First-principles data

Task: estimate the DFT-r2SCAN result for the Mg-Pd-Al compound MgPdAl (Pnma, #62).
Answer: density 5.25 g/cm³, cohesive energy 3.78 eV/atom and states at Fermi level 0.319 per eV per atom

Q: What does PBE0 give for Ca7YF16 (calcium yttrium fluoride) (Fm-3m, #225)?
A: The volume is 13.7 Å³ per atom.

Q: What does r²SCAN+rVV10 give for calcite-type ScBO3?
A: The formation energy is -3.32 eV per atom.

Task: estimate the r²SCANh result for Zn15PtO16 (zinc platinum oxide) (Cm, #8) (treated as non-magnetic).
Answer: density 6.27 g/cm³

Task: estimate the optB86b-vdW result for Si2Se (Pmmn, #59).
Answer: mean surface energy of the equilibrium shape 0.51 J/m², share of the equilibrium shape on its main form of face 53 %, flatness of the equilibrium shape 2.907, elongation of the equilibrium shape 1.35, sphericity of the equilibrium shape 0.74 and formation energy of a 5 nm particle 0.051 eV per atom

Task: estimate the DFT-r2SCAN result for Mg(BF4)F (C2/c).
Answer: shear modulus 25 GPa and Young's modulus 60 GPa

Q: What does DFT-r2SCAN give for Cr2GeO6 (P42/mnm, #136)?
A: The shear modulus is 130 GPa and the Young's modulus is 335 GPa.

Q: What does DD-r²SCANH with spin-orbit coupling give for SnZnAsP (I212121, #24)?
A: The calculated band gap is 1.08 eV.

Task: estimate the r²SCAN+D4 result for Li2TeI6 (R-3, #148).
Answer: bulk modulus 13 GPa

Task: estimate the r²SCAN+rVV10 result for a (021) slab of seligmannite (CuPbAsS3) (remark: may be polar).
Answer: surface energy 0.52 J/m²

Task: estimate the r²SCAN+rVV10 result for YInP2O8 (I-4m2, #119).
Answer: shear modulus 67 GPa and Young's modulus 175 GPa

Q: What does r²SCAN+U give for TiNi16Si15O48 (P1, #1)?
A: The shear modulus is 58 GPa and the Young's modulus is 150 GPa.

Task: estimate the r²SCAN+rVV10 result for Sr2GaSbO6 (I4/m).
Answer: volume 12.1 Å³ per atom

Q: What does DFT-HSE06 give for Cs2MnTe2 (cesium manganese telluride) (Ibam, #72)?
A: The calculated band gap is 3.16 eV.

Task: estimate the DFT-r2SCAN result for Hf4ZrC4 (I4/m).
Answer: shear modulus 153 GPa and Young's modulus 366 GPa

Q: What does r²SCAN+rVV10 give for Hg3ZnTe4 (mercury zinc telluride) (I-42m, #121)?
A: The volume is 32.9 Å³ per atom.

Q: What does DFT-r2SCAN give for WLaBO6 (P21, #4)?
A: The density is 6.18 g/cm³, the energy above competing phases is 1 meV/atom and the cohesive energy is 6.79 eV/atom.

Task: estimate the HSE06+D3 result for Ge3TeSe2 (P3m1, #156).
Answer: magnetic moment 0.00 μB per atom

Q: What does HSEsol give for ZnHg11Cs12Sb12Se36 (Cm, #8)?
A: The formation energy is -0.63 eV per atom.

Q: What does DFT-r2SCAN give for a (015) slab of CaCdO2 (calcium cadmium oxide) (Pnma, #62) (remark: perhaps lowered by a distortion)?
A: The surface energy is 1.09 J/m².

Q: What does r²SCANh give for MgHg7Zn8S16 (magnesium mercury zinc sulfide) (P1, #1)?
A: The magnetic moment is 0.00 μB per atom.

Q: What does DFT-r2SCAN give for Na2Ba6Nb2O17P2 (P-3m1, #164)?
A: The density is 5.40 g/cm³, the energy above competing phases is -27 meV/atom and the cohesive energy is 5.89 eV/atom.

Task: estimate the DFT-r2SCAN result for the Mg-Pt compound Mg3Pt (P63cm, #185).
Answer: density 5.92 g/cm³, energy above competing phases -33 meV/atom, cohesive energy 3.32 eV/atom and states at Fermi level 0.46 per eV per atom

Q: What does r²SCAN+U+rVV10 give for CaMnCl4 (calcium manganese chloride) (P2/c, #13)?
A: The shear modulus is 15 GPa and the Young's modulus is 41 GPa.